When an Al_Sc[0] center (site 1 of 2) in Sc3Al2N5 [C2/m] (30-atom cell) is calculated with PBEsol, the mean radial shift ⟨Δr⟩ of the defect's first neighbours (negative if inward) is -0.071 Å and the maximum host-atom displacement is 0.088 Å.
We ran PBEsol on the (010) face of Ti2N2O [Cmc21] (6.0 Å film) and found that its electron affinity (EA) is 2.66 eV.
We ran PBEsol on Ga2ScInO6 [R3] and found that its density ρ is 6.029 g/cm³, its mean nearest-neighbour distance is 1.976 Å, its a is 5.186 Å, its length of lattice vector c is 14.02 Å, its average nearest-neighbor distance around In (CN = 6) is 2.196 Å and its average nearest-neighbor distance around Sc (CN = 6) is 2.118 Å.
We ran vdW-DF-C09 on AlBP2 [P-4m2] (remark: doubtful: the cell and its end members may not have kept one structure) and found that its alloy formation enthalpy from the F-43m parent compounds AlP and BP is 250.9 meV per atom.
We ran r2SCAN on a Va_Si[0] center in hexagonal pentatantalum trisilicide (32-atom cell) and found that its mean radial shift ⟨Δr⟩ of the defect's first neighbours (negative if inward) is 0.001 Å and its maximum host-atom displacement is 0.282 Å.
We ran AM05 on a Ca_Mg[0] center in CaMgO4 [P21/c] (24-atom cell, from the pure elements) (remark: doubtful: it includes the strain energy of another functional's geometry) and found that its ΔE_f is -0.42 eV.
When ZrTi2N3 [Immm] is calculated with PBE, the formation energy from the elements is -1.70 eV per atom.
When Fe5Ni [Cmmm] is calculated with PBE, the formation energy from the elements is 0.00 eV per atom.
We ran EAM (force field) on the (100) face of CoCu [C2/m] (8.1 Å film) and found that its specific surface energy is 1.71 J/m2.
We ran PBEsol on a H_i[0] center in alpha-cristobalite silica (24-atom cell, Si-rich) (remark: doubtful: it includes the strain energy of another functional's geometry) and found that its ΔE_f is 2.38 eV.
We ran PBE+D3(BJ) on Sb4S3Se3 [Pmn21] and found that its formation energy from the elements is -0.32 eV per atom.
We ran PBEsol on the (001) face of rock-salt magnesium sulfide (10.4 Å film) and found that its electron affinity (EA) is 2.69 eV.